Calculated properties

According to r2SCAN+rVV10//rev-vdW-DF2, the reaction AlCl2* → AlCl* + Cl* on Al-terminated D023-ZrAl3(110) (remark: this method puts whole depositions too far uphill) has a reaction energy relative to isolated adsorbed species, without coadsorbate interactions of 0.02 eV.
According to rev-vdW-DF2//r2SCAN+rVV10, the ligand transfer F* + B(CH3)3 → CH3* + BF(CH3)2, which hands CH3 to a top Mg atom (originally bonded to 5 F) on MgF$_2$(110) (surface unit cell of 1.58 nm²) (remark: not checked against measurements; the product has a lower form) has a reaction energy from the separated reactants to the separated products of 2.30 eV and an E$_{des}$ of the gaseous product of 0.98 eV.
At the rev-vdW-DF2 level, the elementary step Hf(NH)F* → Hf(NH)* + F* at the Hf/N-terminated (100) surface of HfN (remark: this method puts whole depositions too far uphill) shows a reaction energy relative to isolated adsorbed species, without coadsorbate interactions of 0.81 eV.
At the HSE06-D3(BJ)//r2SCAN+rVV10 level, the reaction Bi (adatom) + P (top layer) → Bi (top layer) + P (adatom) (an adatom's exchange into the top layer) on adsorbate-free InP(110) (surface cell area 1.47 nm²) (remark: not checked against measurements) shows a reaction energy of 0.81 eV and an E$_{rxn}$ to the product, at the best site located of 0.56 eV.
At the rev-vdW-DF2 level, the step MoCl$_4$* + H* → MoCl$_3$* + HCl* on Mo$_5$Si$_3$(110) with Si termination (remark: this method puts whole depositions too far uphill; a bond is so stretched that an adsorbate may be little more than its pieces) shows a reaction energy relative to isolated adsorbed species, without coadsorbate interactions of 0.55 eV.
According to HSE06-D3(BJ)//r2SCAN+rVV10, the etch step *PH2 + *PH → *P + PH3(g) (PH3 forming from PH2 and a neighbouring PH; once the site has reacted with 3 HF) on bare InP(110) (1.47 nm² cell) (remark: not checked against measurements; the initial surface may have a lower form; the reference surface relaxed to a lower form) has an overall reaction energy to the desorbed products of 2.20 eV and a reaction energy to the adsorbed products, before desorption of 0.84 eV.
According to rev-vdW-DF2, the surface step Rh(acac)3* + O* → Rh(acac)2* + CH$_3$C(O)$_2$CHC(CH$_3$)O* on the rhodium (100) surface (acac: acetylacetonate) (remark: this method puts whole depositions too far uphill) has a reaction energy relative to isolated adsorbed species, without coadsorbate interactions of -1.20 eV.
According to optB88-vdW//rev-vdW-DF2, the reaction SiH3CH3* → SiH2CH3* + H* on Ni/Si-terminated NiSi(111) precovered with 1.9 dmap per nm² (1.54 nm² cell, dmap: 1-dimethylamino-2-propoxide) (remark: not checked against measurements; an adsorbed state may be short-lived; the layer rearranges into a lower form than its reference; the layer has a lower arrangement that the search missed) has a reaction energy relative to isolated adsorbed species, without coadsorbate interactions of -1.18 eV.
At the r2SCAN+rVV10//rev-vdW-DF2 level, N$_2$H$_4$* → NH$_2$NH* + H* on Mo(110) precovered with 1.7 C$_6$H$_6$/nm² (1.75 nm² surface supercell) (remark: not checked against measurements) shows a reaction energy relative to isolated adsorbed species, without coadsorbate interactions of -1.42 eV.
According to RPBE//rev-vdW-DF2, the reaction Al(C2H5)(hfac)* → Al(hfac)* + C2H5* on Al/Cu-terminated θ-CuAl2(101) (hfac: hexafluoroacetylacetonate) (remark: this method puts whole depositions too far uphill) has a reaction energy relative to isolated adsorbed species, without coadsorbate interactions of 0.45 eV.
At the r2SCAN+rVV10//rev-vdW-DF2 level, dissociation of adsorbed SiH$_3$CH$_3$ into adsorbed CH$_3$ and SiH$_3$ on Si/Ti-terminated C54-TiSi$_2$(131) (axis setting a < b < c) (remark: not checked against measurements) shows a reaction energy relative to isolated adsorbed species, without coadsorbate interactions of -0.50 eV.
At the optB88-vdW//rev-vdW-DF2 level, the elementary step Si$_2$H$_6$* → SiH$_3$SiH$_2$* + H* on Cl-covered Ru(0001) with 5.9 preadsorbed Cl atoms per nm² (1.02 nm² surface supercell) (remark: not checked against measurements; an adsorbate has partly split; it may split as it lands) shows a reaction energy relative to isolated adsorbed species, without coadsorbate interactions of -0.44 eV.
According to r2SCAN+rVV10, the reaction As-Se + HF → As-F + H-Se of one molecule with one As-Se bond in a-As$_2$Se$_3$ (one bond chosen as representative, 2.4 Å long, coordination 3 Se at the attacked As and 2 As at the leaving Se, angle at that Se 100°) (remark: this method missed its lab check on reaction energies; a learned potential made the glass) has a reaction energy relative to the gas-phase molecule and the pristine glass (negative = exothermic) of 0.40 eV.
At the RPBE//rev-vdW-DF2 level, the dissociation of adsorbed SiHF$_3$ into adsorbed SiHF$_2$ and F on Pt(111) (remark: not checked against measurements) shows a reaction energy relative to isolated adsorbed species, without coadsorbate interactions of 1.36 eV.
At the r2SCAN on r2SCAN+rVV10 geometries level, the reaction Si-O + HBr → Si-Br + H-O of one molecule with one Si-O bond in SiCO glass without hydrogen (carbon content 9 at.%, represented by Si$_{42}$C$_{10}$O$_{64}$) (one bond chosen as representative, 1.63 Å long, coordination 4 O at the attacked Si and 2 Si at the leaving O, angle at that O 134°) (remark: the same calculation in r2SCAN+rVV10 missed its lab check on reaction energies; the glass is a bond-switching model; the attacked bond doesn't fully break) shows a reaction energy relative to the gas-phase molecule and the pristine glass (negative = exothermic) of 1.67 eV.
According to PBE0-D3(BJ) on r2SCAN+rVV10 geometries, the reaction Ta-N + NH3 → Ta-NH2 + H-N of one molecule with one Ta-N bond in a-Ta$_3$N$_5$ (breaking one 2.2 Å bond picked so that both TS and product lie low in energy, where the target Ta has 6 bonds to N and the outgoing N has 3 to Ta, the breaking one meeting the others at 94° and 172°) (remark: the same calculation in r2SCAN+rVV10 missed its lab check on reaction energies; a learned potential made the glass; other bonds change too; the search is unsure in glasses with a metal; the attacked bond doesn't fully break) has a reaction energy relative to the gas-phase molecule and the pristine glass (negative = exothermic) of -0.94 eV.